DFT results

Compound, Space group, Case, experiment, Theory, Result
CuGdP3Zn2, "P63/mmc, hexagonal", -, -, r2SCAN, density 5.57 g/cm³; energy above competing phases 118 meV/atom; cohesive energy 3.61 eV/atom; states at Fermi level 0.18 per eV per atom
KVF6 (potassium hexafluorovanadate(V)), "R-3, rhombohedral", -, -, r2SCAN+U, density 3.04 g/cm³; energy above competing phases -114 meV/atom
CoPt5Ge, P4/mmm, -, -, PBE, density 16.63 g/cm³; energy above competing phases 25 meV/atom; cohesive energy 5.39 eV/atom; states at Fermi level 0.68 per eV per atom
As4Cd, "P21/c, monoclinic", -, -, r2SCAN, density 5.57 g/cm³; cohesive energy 2.59 eV/atom; states at Fermi level 0.009 per eV per atom
MnO4Ru, "P21/c, monoclinic", -, -, r2SCAN+U, density 6.12 g/cm³
RhSbSe, "P213, cubic", -, "density = 8.56 g/cm³ (pyrite type, 298 K, ordered, X-ray density)", PBE, density 8.24 g/cm³; energy above competing phases -104 meV/atom; cohesive energy 4.23 eV/atom
tetragonal FeZr2, -, -, -, r2SCAN, density 6.94 g/cm³; energy above competing phases 112 meV/atom; cohesive energy 5.34 eV/atom; states at Fermi level 1.25 per eV per atom
CrO6SrTe, "Cc, monoclinic", -, -, r2SCAN+U, density 4.93 g/cm³; energy above competing phases 14 meV/atom
YNiSi2, Cmcm, -, -, r2SCAN, density 5.24 g/cm³; cohesive energy 5.40 eV/atom; states at Fermi level 0.336 per eV per atom
Cd2PtSr, "Cmcm, orthorhombic", -, -, r2SCAN, density 8.77 g/cm³; energy above competing phases -15 meV/atom; cohesive energy 3.01 eV/atom; states at Fermi level 0.50 per eV per atom
SiS2, P3121, -, "SiS2 (orthorhombic, Ibam): density = 2.04 g/cm³", rev-vdW-DF2, density 2.40 g/cm³; energy above competing phases 109 meV/atom
Hg3(BO3)2 (mercury(II) orthoborate), "R-3c, rhombohedral", -, -, r2SCAN, density 7.77 g/cm³; energy above competing phases -21 meV/atom; cohesive energy 4.22 eV/atom
F11K2Nb2, "I4/mmm, tetragonal", -, -, r2SCAN, density 2.94 g/cm³; energy above competing phases 95 meV/atom; cohesive energy 4.86 eV/atom; states at Fermi level 0.69 per eV per atom
KCuCl3, C2/m, -, "KCuCl3 (monoclinic, P21/c): density = 2.86 g/cm³", r2SCAN+rVV10, density 2.59 g/cm³; cohesive energy 3.14 eV/atom
H2NP2S3, "P1, triclinic", -, -, r2SCAN+D4, density 1.91 g/cm³
Ag2HgSe2, "P-3m1, trigonal", -, -, r2SCAN+rVV10, density 8.64 g/cm³; energy above competing phases 85 meV/atom; cohesive energy 2.59 eV/atom; states at Fermi level 0.15 per eV per atom
Br5K2La2O2, "I4/mmm, tetragonal", -, -, r2SCAN, density 4.33 g/cm³; energy above competing phases 52 meV/atom; cohesive energy 4.47 eV/atom
double perovskite barium calcium tungstate, "Fm-3m, cubic", -, -, r2SCAN, density 6.65 g/cm³; energy above competing phases -67 meV/atom; cohesive energy 6.19 eV/atom
CrKMnS4, "P21/m, monoclinic", -, -, PBE, density 2.92 g/cm³; energy above competing phases -49 meV/atom; cohesive energy 3.88 eV/atom
Cr2O6W, "P-31c, trigonal", -, Cr2O6W (P42/mnm): density = 6680 kg/m³, PBE, density 6.85 g/cm³; energy above competing phases 72 meV/atom; cohesive energy 5.92 eV/atom
Cr8O21, "P1, triclinic", -, -, r2SCAN+U, density 2.70 g/cm³; energy above competing phases 71 meV/atom
In5IrK, "P4/mmm, tetragonal", -, -, r2SCAN, density 7.74 g/cm³; energy above competing phases 120 meV/atom; cohesive energy 3.03 eV/atom; states at Fermi level 0.42 per eV per atom
CsSrBr3 (cesium strontium bromide), "Pnma, orthorhombic", -, -, r2SCAN+rVV10, density 3.84 g/cm³; energy above competing phases 19 meV/atom; cohesive energy 3.72 eV/atom
Cu5LuS4, "P21/m, monoclinic", -, Cu5LuS4 (hexagonal Cu5RTe4 type): density = 5.77 g/cm³ (direct density measurement), PBE, density 5.97 g/cm³; energy above competing phases 56 meV/atom; cohesive energy 3.97 eV/atom
N7Sc6Ta3, "P-3m1, trigonal", no spin, -, r2SCAN, density 7.78 g/cm³; cohesive energy 6.86 eV/atom; states at Fermi level 0.239 per eV per atom
SrIr2GeSi, P4/nmm, no spin, -, r2SCAN, density 10.34 g/cm³; cohesive energy 5.76 eV/atom; states at Fermi level 0.25 per eV per atom
AuCu3Zn4, "Im-3m, cubic", -, -, r2SCAN, density 10.06 g/cm³; cohesive energy 2.73 eV/atom; states at Fermi level 0.232 per eV per atom
GdH6NaRh, "F-43m, cubic", -, -, r2SCAN, density 5.44 g/cm³; cohesive energy 3.24 eV/atom; states at Fermi level 0.18 per eV per atom
Co2O5Rb3, "C2/m, monoclinic", -, -, r2SCAN+U, density 3.97 g/cm³; energy above competing phases 36 meV/atom
PSY, "P21/m, monoclinic", -, -, r2SCAN, density 4.20 g/cm³; energy above competing phases -39 meV/atom; cohesive energy 5.29 eV/atom
RhTaTe4, C2/m, -, -, r2SCAN+rVV10, density 8.18 g/cm³; cohesive energy 4.50 eV/atom; states at Fermi level 0.137 per eV per atom
C4N4O2S2, "C2/m, monoclinic", -, -, PBE+D3, density 1.92 g/cm³